{"formula": "Hf-Zr-W-Ag compound Hf₃ZrW₄Ag₄", "sg": "#107", "xc": "HSE06", "remark": "doubtful: it includes the strain energy of another functional's geometry", "energy of mixing from HfWAg and ZrWAg in the P4/nmm structure [meV/atom]": 0.496}